DFT results

amorphous SiO₂ with a surface OH density of 4.1 nm⁻², band of the bend of OH bonded to Si (mixed with the motion of the slab's own bonds; the higher in wavenumber of 2 such; one mode per cell) at the reacting site before the step O-H* + Si2Cl6 → O-Si(SiCl3)Cl2* + HCl (SiCl3 = trichlorosilyl), 1.5 nm² supercell | PBEsol (remark: not checked against measurements; one small patch, and a learned potential made the glass; less sure, as it couples to atoms that were held; rough, from few k-points) | sum of the two in-plane components of the infrared intensity per cell 280 km/mol